First-principles data

Formula	Case	Theory	Remark	Size of the quadrupole coupling C_Q of ⁶⁷Zn (mean over 5 sites where that is Zn) [MHz]	Size of the quadrupole coupling C_Q of ⁶⁷Zn (lowest of 5 sites where that is Zn) [MHz]	Size of the quadrupole coupling C_Q of ⁶⁷Zn (highest of 5 sites where that is Zn) [MHz]	Scatter (1σ) of the size of the quadrupole coupling C_Q of ⁶⁷Zn (over 5 sites where that is Zn) [MHz]	Size of the quadrupole coupling C_Q of ⁷¹Ga (mean over 10 sites where that is Ga) [MHz]	Size of the quadrupole coupling C_Q of ⁷¹Ga (lowest of 10 sites where that is Ga) [MHz]
amorphous InGaZnO4 quenched at 3 K/ps	metal with a share of the trapped electrons at interstitial H (charge -1; with two electrons trapped on metals)	HSE06 on r²SCAN geometries	such values missed their lab check; a learned potential made the glass; some sites may ionize in a larger cell; most sites include a lasting rearrangement of the glass; most sites are probably less stable than at charge +1	25.4	8.5	48.2	14.5	20.9	7.9